compound	system	functional	remark	result
CH2OH* → CH2* + OH* on Mo(321)	-	RPBE//rev-vdW-DF2	not checked against measurements	surface reaction energy ΔE, each adsorbate in its own cell -1.67 eV
bare Ru(0001)	reaction TiCl4 → TiCl3* + Cl* at a full inhibitor layer of bis(dimethylamino)dimethylsilane (bound by SiMe2(NMe2)2 → SiC6H17N2* + ½ H2; 1.9 per nm²), 1.57 nm² cell	optB88-vdW//r²SCAN+rVV10	not checked against measurements; the inhibitors move aside, over an unknown barrier	adsorbed-product state energy with respect to the isolated reactants -1.62 eV
methylated a-SiO2 slab modeling SiOCH, bearing 2.8 Si-CH3 groups and 1.4 OH groups per nm²	reaction RuCpEt(CO)2 → Ru(C5H5)Et(CO)* + CO (RuCpEt(CO)2 = dicarbonyl(cyclopentadienyl)(ethyl)ruthenium) at a full inhibitor layer of bis(dimethylamino)dimethylsilane (bound by SiMe2(NMe2)2 + H* → SiC4H12N* + C2H7N; 0.7 per nm²), 1.45 nm² periodic slab model	HSE06-D3(BJ)//r²SCAN+rVV10	not checked against measurements; one patch of a glass that a learned potential made; the slab may have a lower form	adsorbed-product state energy with respect to the isolated reactants 1.90 eV; reaction energy from the separated reactants to the separated products 1.85 eV